Simulation summary

HSE06 on r2SCAN geometries predicts that a Zn atom (neighbours O at 1.89, 1.97 and 2.02 Å; nearest metal Ga at 2.78 Å; 1.72 Å from the defect) at an O vacancy (charge +1; the missing O was bonded to 1 Ga and 2 Zn; nearest metals Zn at 1.7 Å, Ga at 1.9 Å, Zn at 2.1 Å, Ga at 3.1 Å and Ga at 3.4 Å) in amorphous Ga-Zn oxide (Ga:Zn = 1:1) (remark: a learned potential made the glass; this form is never the stable one in HSE06) has a net s spin on the atom (in its PAW sphere) of 0.036 electrons, a net p spin on the atom (in its PAW sphere) of 0.053 electrons and a net d spin on the atom (in its PAW sphere) of 0.015 electrons.

r²SCAN predicts that an In atom (neighbours O at 2.12, 2.21, 2.22, 2.23, 2.24 and 2.28 Å; nearest metal Ga at 2.92 Å; 3.62 Å from the defect) at interstitial H (charge 0; as H on metal; nearest metals Zn at 1.7 Å, In at 2.1 Å, Ga at 2.7 Å, Zn at 2.8 Å and Ga at 3.0 Å) in a-InGaZnO4 (cooling rate 270 K/ps) (remark: a learned potential made the glass; the structure isn't a minimum in HSE06; this form is never the stable one in HSE06) has a net s spin on the atom (in its PAW sphere) of -0.001 electrons, a net p spin on the atom (in its PAW sphere) of -0.001 electrons and a net d spin on the atom (in its PAW sphere) of 0.001 electrons.

HSE06 on r2SCAN geometries gives a Ga atom (neighbours O at 1.82, 1.85, 1.89 and 1.96 Å; nearest metal Zn at 2.87 Å; 1.78 Å from the defect) at an O vacancy (charge +1; the missing O was bonded to 3 Ga; nearest metals Ga at 1.6 Å, Ga at 1.8 Å, Ga at 1.9 Å, Ga at 3.3 Å and Zn at 3.5 Å) in amorphous Ga-Zn mixed oxide with a molar Ga-to-Zn ratio of 2:1 (remark: a learned potential made the glass; it may ionize in a larger cell; this form is never the stable one in HSE06) a net s spin on the atom (in its PAW sphere) of 0.008 electrons, a net p spin on the atom (in its PAW sphere) of 0.002 electrons and a net d spin on the atom (in its PAW sphere) of 0.002 electrons.

r²SCAN predicts that a Ga atom (neighbours O at 1.90, 1.91, 1.99, 2.00 and 2.07 Å; nearest metal Ga at 3.05 Å; 4.89 Å from the defect) at an O vacancy (charge +1; the missing O was bonded to 3 Ga; nearest metals Ga at 1.2 Å, Ga at 1.8 Å, Ga at 3.3 Å, Ga at 3.6 Å and Ga at 3.6 Å) in amorphous In-Ga mixed oxide with a molar In-to-Ga ratio of 1:5 (remark: a learned potential made the glass; this form is never the stable one in HSE06) has a net s spin on the atom (in its PAW sphere) of 0.005 electrons, a net p spin on the atom (in its PAW sphere) of 0.003 electrons and a net d spin on the atom (in its PAW sphere) of 0.000 electrons.

HSE06 on r2SCAN geometries gives a Zn atom (neighbours O at 1.89 and 1.90 Å; nearest metal Zn at 2.63 Å; 1.75 Å from the defect) with the most spin in its sphere at an O vacancy holding one H (charge 0; as H on metal; the missing O was bonded to 1 Ga and 3 Zn; nearest metals Zn at 1.6 Å, Zn at 1.7 Å, Zn at 1.8 Å, Zn at 3.5 Å and Zn at 3.5 Å) in a-In–Ga–Zn–O with cation ratio In:Ga:Zn = 1:3:6 (remark: a learned potential made the glass; this form is never the stable one in HSE06) a net s spin on the atom (in its PAW sphere) of 0.107 electrons, a net p spin on the atom (in its PAW sphere) of 0.073 electrons and a net d spin on the atom (in its PAW sphere) of 0.005 electrons.

r²SCAN predicts that an In atom (neighbours O at 2.03, 2.13, 2.17 and 2.35 Å; nearest metal In at 3.00 Å; 2.27 Å from the defect) with the most spin in its sphere at an O vacancy (charge +1; the missing O was bonded to 2 In and 2 Zn; nearest metals In at 2.3 Å, In at 2.3 Å, Zn at 2.7 Å, Zn at 3.1 Å and In at 3.7 Å) in a-In–Ga–Zn–O with cation ratio In:Ga:Zn = 2:1:2 (remark: a learned potential made the glass; it may ionize in a larger cell; this form is never the stable one in HSE06) has a net s spin on the atom (in its PAW sphere) of 0.117 electrons, a net p spin on the atom (in its PAW sphere) of 0.060 electrons and a net d spin on the atom (in its PAW sphere) of -0.002 electrons.

LAK on r2SCAN geometries gives a Zn atom (neighbours O at 1.86, 1.93, 2.00 and 2.06 Å; nearest metal In at 2.93 Å; 4.37 Å from the defect) at interstitial H (charge 0; as H on metal; nearest metals Zn at 1.7 Å, Zn at 1.7 Å, In at 2.8 Å, Zn at 3.0 Å and In at 3.0 Å) in amorphous In-Zn oxide (In:Zn = 1:5) (remark: a learned potential made the glass; the structure isn't a minimum in HSE06; this form is never the stable one in HSE06) a net s spin on the atom (in its PAW sphere) of -0.008 electrons, a net p spin on the atom (in its PAW sphere) of -0.004 electrons and a net d spin on the atom (in its PAW sphere) of 0.071 electrons.

LAK on r2SCAN geometries predicts that a Zn atom (neighbours O at 1.94, 1.95, 1.98 and 2.01 Å; nearest metal Ga at 3.15 Å; 2.33 Å from the defect) at interstitial H (charge 0; as H on metal; nearest metals Zn at 1.8 Å, Zn at 2.3 Å, Ga at 2.5 Å, Ga at 2.9 Å and Ga at 3.1 Å) in amorphous Ga-Zn mixed oxide with a molar Ga-to-Zn ratio of 5:1 (remark: a learned potential made the glass; this form is never the stable one in HSE06) has a net s spin on the atom (in its PAW sphere) of -0.002 electrons, a net p spin on the atom (in its PAW sphere) of -0.002 electrons and a net d spin on the atom (in its PAW sphere) of 0.008 electrons.

HSE06 on r2SCAN geometries predicts that an In atom (neighbours O at 2.06, 2.11, 2.16, 2.16 and 2.32 Å; nearest metal In at 3.08 Å; 2.2 Å from the defect) at an O vacancy (charge +1; the missing O was bonded to 3 In and 1 Zn; nearest metals In at 2.2 Å, In at 2.3 Å, Zn at 2.6 Å, In at 2.6 Å and Ga at 3.3 Å) in a-In–Ga–Zn–O with cation ratio In:Ga:Zn = 4:1:1 (remark: a learned potential made the glass; it may ionize in a larger cell; this form is never the stable one in HSE06) has a net s spin on the atom (in its PAW sphere) of 0.028 electrons, a net p spin on the atom (in its PAW sphere) of 0.019 electrons and a net d spin on the atom (in its PAW sphere) of 0.006 electrons.

HSE06 on r2SCAN geometries predicts that a Zn atom (neighbours O at 1.88, 1.98, 1.98 and 2.05 Å; H at 1.75 Å; nearest metal In at 2.91 Å; 1.75 Å from the defect) at interstitial H (charge 0; as H on metal; nearest metals Zn at 1.7 Å, In at 2.1 Å, In at 3.0 Å, In at 3.1 Å and In at 3.2 Å) in amorphous In-Zn mixed oxide with a molar In-to-Zn ratio of 5:1 (remark: a learned potential made the glass; the structure isn't a minimum in HSE06; this form is never the stable one in HSE06) has a net s spin on the atom (in its PAW sphere) of -0.018 electrons, a net p spin on the atom (in its PAW sphere) of -0.010 electrons and a net d spin on the atom (in its PAW sphere) of 0.086 electrons.

HSE06 on r2SCAN geometries gives a Ga atom (neighbours O at 1.89, 1.89, 1.92, 2.01 and 2.02 Å; H at 2.14 Å; nearest metal Ga at 2.91 Å; 2.14 Å from the defect) at interstitial H (charge 0; as H on metal; nearest metals Zn at 2.0 Å, Ga at 2.1 Å, Ga at 2.6 Å, Ga at 2.9 Å and Ga at 3.2 Å) in a-In–Ga–Zn–O with cation ratio In:Ga:Zn = 1:4:1 (remark: a learned potential made the glass; this form is never the stable one in HSE06) a net s spin on the atom (in its PAW sphere) of -0.005 electrons, a net p spin on the atom (in its PAW sphere) of -0.004 electrons and a net d spin on the atom (in its PAW sphere) of 0.007 electrons.

r²SCAN predicts that an O atom (neighbours Zn at 1.91 Å (which has 4 O), Zn at 1.98 Å (4 O), Zn at 1.99 Å (5 O), Zn at 2.05 Å (5 O); 3.42 Å from the defect) at an O vacancy (charge +1; the missing O was bonded to 1 In and 3 Zn; nearest metals Zn at 1.9 Å, Zn at 1.9 Å, Zn at 2.5 Å, In at 2.6 Å and In at 3.3 Å) in amorphous In-Zn mixed oxide with a molar In-to-Zn ratio of 1:3 (remark: a learned potential made the glass; it may ionize in a larger cell; this form is never the stable one in HSE06) has a net s spin on the atom (in its PAW sphere) of 0.004 electrons and a net p spin on the atom (in its PAW sphere) of 0.030 electrons.

r²SCAN predicts that a Ga atom (neighbours O at 1.80, 1.85 and 1.89 Å; nearest metal Ga at 2.83 Å; 1.79 Å from the defect) with the most spin in its sphere at an O vacancy (charge +1; the missing O was bonded to 3 Ga; nearest metals Ga at 1.8 Å, Ga at 1.8 Å, Ga at 2.4 Å, Ga at 3.3 Å and Zn at 3.4 Å) in amorphous In-Ga-Zn oxide (In:Ga:Zn = 1:2:1) (remark: a learned potential made the glass; this form is never the stable one in HSE06) has a net s spin on the atom (in its PAW sphere) of 0.062 electrons, a net p spin on the atom (in its PAW sphere) of 0.085 electrons and a net d spin on the atom (in its PAW sphere) of 0.012 electrons.

LAK on r2SCAN geometries predicts that a Zn atom (neighbours O at 1.94, 2.01, 2.03 and 2.08 Å; H at 1.73 Å; nearest metal Ga at 2.72 Å; 1.73 Å from the defect) at interstitial H (charge 0; as H on metal; nearest metals Zn at 1.7 Å, Zn at 1.9 Å, Zn at 2.9 Å, Zn at 3.0 Å and Ga at 3.1 Å) in amorphous Ga-Zn oxide (Ga:Zn = 1:2) (remark: a learned potential made the glass; this form is never the stable one in HSE06) has a net s spin on the atom (in its PAW sphere) of -0.012 electrons, a net p spin on the atom (in its PAW sphere) of -0.001 electrons and a net d spin on the atom (in its PAW sphere) of 0.096 electrons.

HSE06 on r2SCAN geometries gives a Zn atom (neighbours O at 1.88, 1.91 and 1.94 Å; H at 1.73 Å; nearest metal Ga at 2.85 Å; 1.73 Å from the defect) at interstitial H (charge 0; as H on metal; nearest metals Zn at 1.7 Å, Zn at 2.0 Å, Ga at 2.6 Å, Ga at 3.3 Å and In at 3.3 Å) in a-In–Ga–Zn–O with cation ratio In:Ga:Zn = 1:1:2 (remark: a learned potential made the glass; the structure isn't a minimum in HSE06; this form is never the stable one in HSE06) a net s spin on the atom (in its PAW sphere) of -0.011 electrons, a net p spin on the atom (in its PAW sphere) of 0.016 electrons and a net d spin on the atom (in its PAW sphere) of 0.047 electrons.

LAK on r2SCAN geometries gives an In atom (neighbours O at 2.08, 2.09, 2.14, 2.17, 2.21 and 2.34 Å; nearest metal Ga at 2.85 Å; 5.03 Å from the defect) at an O vacancy (charge +1; the missing O was bonded to 1 In and 3 Ga; nearest metals Ga at 1.8 Å, Ga at 1.8 Å, Ga at 2.3 Å, In at 2.8 Å and Ga at 3.1 Å) in amorphous In-Ga oxide (In:Ga = 1:2) (remark: a learned potential made the glass; this form is never the stable one in HSE06) a net s spin on the atom (in its PAW sphere) of 0.004 electrons, a net p spin on the atom (in its PAW sphere) of 0.001 electrons and a net d spin on the atom (in its PAW sphere) of 0.001 electrons.

HSE06 on r2SCAN geometries predicts that an O atom (neighbours Ga at 1.83 Å (which has 3 O), Zn at 2.17 Å (4 O), In at 2.21 Å (5 O), In at 2.22 Å (6 O); 3.08 Å from the defect) at an O vacancy (charge +1; the missing O was bonded to 1 In, 1 Ga and 2 Zn; nearest metals Ga at 1.7 Å, Zn at 2.1 Å, Zn at 2.2 Å, In at 2.4 Å and Zn at 3.5 Å) in a-In–Ga–Zn–O with cation ratio In:Ga:Zn = 4:2:3 (remark: a learned potential made the glass; this form is never the stable one in HSE06) has a net s spin on the atom (in its PAW sphere) of 0.004 electrons and a net p spin on the atom (in its PAW sphere) of 0.054 electrons.

LAK on r2SCAN geometries gives a Zn atom (neighbours O at 2.00, 2.02, 2.16, 2.25 and 2.25 Å; H at 1.77 Å; nearest metal Zn at 2.88 Å; 1.77 Å from the defect) at an O vacancy holding two H (charge +1; as two H on metals; the missing O was bonded to 2 In and 2 Zn; nearest metals Zn at 1.9 Å, In at 2.1 Å, In at 2.3 Å, Zn at 3.0 Å and Zn at 3.4 Å) in amorphous In-Zn oxide (In:Zn = 1:2) (remark: a learned potential made the glass; this form is never the stable one in HSE06) a net s spin on the atom (in its PAW sphere) of -0.005 electrons, a net p spin on the atom (in its PAW sphere) of 0.002 electrons and a net d spin on the atom (in its PAW sphere) of 0.064 electrons.

LAK on r2SCAN geometries gives a Ga atom (neighbours O at 1.83 and 1.83 Å; H at 1.76 Å; nearest metal Zn at 2.81 Å; 1.76 Å from the defect) with the most spin in its sphere at an O vacancy holding one H (charge 0; as H on metal; the missing O was bonded to 2 In and 1 Ga; nearest metals Ga at 1.9 Å, In at 2.0 Å, In at 2.3 Å, Ga at 3.3 Å and Zn at 3.4 Å) in amorphous In-Ga-Zn oxide (In:Ga:Zn = 3:2:1) (remark: a learned potential made the glass; it may ionize in a larger cell; this form is never the stable one in HSE06) a net s spin on the atom (in its PAW sphere) of 0.162 electrons, a net p spin on the atom (in its PAW sphere) of 0.119 electrons and a net d spin on the atom (in its PAW sphere) of 0.002 electrons.

r²SCAN gives a Zn atom (neighbours O at 1.93, 1.95 and 2.06 Å; H at 1.71 Å; nearest metal Zn at 2.82 Å; 1.71 Å from the defect) at an O vacancy holding two H (charge +1; as two H on metals; the missing O was bonded to 2 In and 1 Zn; nearest metals Zn at 1.8 Å, In at 2.1 Å, In at 2.2 Å, In at 3.2 Å and In at 3.4 Å) in amorphous In-Zn oxide (In:Zn = 1:1) (remark: a learned potential made the glass; the structure isn't a minimum in HSE06; this form is never the stable one in HSE06) a net s spin on the atom (in its PAW sphere) of 0.000 electrons, a net p spin on the atom (in its PAW sphere) of 0.021 electrons and a net d spin on the atom (in its PAW sphere) of 0.047 electrons.

r²SCAN predicts that an O atom (neighbours Ga at 1.86 Å (which has 4 O), In at 2.09 Å (4 O), In at 2.37 Å (6 O), In at 2.43 Å (6 O); 3.34 Å from the defect) at an O vacancy (charge +1; the missing O was bonded to 4 In; nearest metals In at 2.0 Å, In at 2.4 Å, In at 2.6 Å, In at 2.6 Å and Zn at 3.3 Å) in amorphous In-Ga-Zn oxide (In:Ga:Zn = 5:1:3) (remark: a learned potential made the glass; it may ionize in a larger cell) has a net s spin on the atom (in its PAW sphere) of 0.006 electrons and a net p spin on the atom (in its PAW sphere) of 0.057 electrons.

HSE06 on r2SCAN geometries predicts that an O atom (neighbours Ga at 1.93 Å (which has 6 O), Ga at 1.95 Å (5 O), Ga at 1.96 Å (5 O), Ga at 2.04 Å (4 O); 4.39 Å from the defect) at an O vacancy holding one H (charge 0; as H on metal; the missing O was bonded to 3 Ga; nearest metals Ga at 1.8 Å, Ga at 2.0 Å, Ga at 2.6 Å, Ga at 2.7 Å and Ga at 3.0 Å) in amorphous Ga2O3 (remark: a learned potential made the glass; it may ionize in a larger cell; this form is never the stable one in HSE06) has a net s spin on the atom (in its PAW sphere) of 0.008 electrons and a net p spin on the atom (in its PAW sphere) of 0.033 electrons.

LAK on r2SCAN geometries predicts that an In atom (neighbours O at 2.07, 2.09, 2.14, 2.15 and 2.46 Å; nearest metal In at 3.27 Å; 4.1 Å from the defect) at an O vacancy holding one H (charge 0; as H on metal; the missing O was bonded to 2 Ga and 1 Zn; nearest metals Zn at 2.1 Å, In at 2.1 Å, In at 2.5 Å, Ga at 3.2 Å and Ga at 3.6 Å) in a-In–Ga–Zn–O with cation ratio In:Ga:Zn = 2:3:1 (remark: a learned potential made the glass; this form is never the stable one in HSE06) has a net s spin on the atom (in its PAW sphere) of 0.003 electrons, a net p spin on the atom (in its PAW sphere) of -0.001 electrons and a net d spin on the atom (in its PAW sphere) of 0.000 electrons.

HSE06 on r2SCAN geometries predicts that a Ga atom (neighbours O at 1.82, 1.89, 1.89 and 1.91 Å; nearest metal Zn at 2.76 Å; 2.76 Å from the defect) at interstitial H (charge 0; as H on metal; nearest metals Zn at 1.7 Å, Ga at 2.8 Å, Ga at 2.8 Å, Zn at 3.0 Å and Zn at 3.1 Å) in a-In–Ga–Zn–O with cation ratio In:Ga:Zn = 1:3:2 (remark: a learned potential made the glass; the structure isn't a minimum in HSE06; this form is never the stable one in HSE06) has a net s spin on the atom (in its PAW sphere) of -0.001 electrons, a net p spin on the atom (in its PAW sphere) of -0.002 electrons and a net d spin on the atom (in its PAW sphere) of 0.000 electrons.